First-principles data

| Crystal | Symmetry | Case | Functional | Remark | Result |
|---|---|---|---|---|---|
| Al1 Ga1 In2 O6 | R3 | neutral antisite Al on the Ga sublattice, calculated in a cell of 40 atoms | PBE | - | average outward displacement of the defect's nearest neighbors -0.059 Å; maximum atomic displacement in the host lattice 0.071 Å |
| monoclinic Nb$_{3}$S$_{4}$Se$_{4}$W | #8 | - | GFN1-xTB (tight binding) | - | atomic volume 17.4 Å3/atom |
| Ga2SeS | - | sheet | r2SCAN | doubtful | conduction band minimum below the vacuum level 3.75 eV |
| orthorhombic MoW$_{2}$(100) surface | #65 | 9.0 Å slab | r2SCAN | - | work function φ 4.81 eV |